Simulation summary

compound & case & functional & remark & result \\
\hline
gaseous Pt(OH)(acac)⁺ & cation of: (acetylacetonato)(hydroxo)platinum & ωB97M-V//ωB97X-D3(BJ) & - & spin multiplicity of the lowest electronic state 2 \\
gaseous Re(C2H5)F5 & - & ωB97M-V//ωB97X-D3(BJ) & - & spin multiplicity M of the ground electronic state 2 \\
gaseous RhCl2F4 & - & ωB97M-V//ωB97X-D3(BJ) & a species has a lower, rearranged form & spin multiplicity M of the ground electronic state 4 \\
gaseous F & - & ωB97M-V//ωB97X-D3(BJ) & - & spin multiplicity M of the ground electronic state 2 \\
gaseous Cr(CO)4(NCMe)⁺ & cation of: (acetonitrile)tetracarbonylchromium & ωB97M-V//ωB97X-D3(BJ) & a ground state's spin is unsure & spin multiplicity of the lowest electronic state 4 \\
gaseous Co(OAc)3⁻ & anion of: tris(acetato)cobalt & ωB97M-V//ωB97X-D3(BJ) & - & spin multiplicity of the lowest electronic state 4 \\
gaseous Ni(OH)2 & - & ωB97M-V//ωB97X-D3(BJ) & - & spin multiplicity M of the ground electronic state 3 \\
gaseous Cu(dmae)2⁻ & rearranged, anion of: bis(2-dimethylaminoethoxo)copper & ωB97M-V//ωB97X-D3(BJ) & - & spin multiplicity of the lowest electronic state 1 \\
gaseous Rh(SiClF2)Cl2 & - & ωB97M-V//ωB97X-D3(BJ) & - & spin multiplicity M of the ground electronic state 3 \\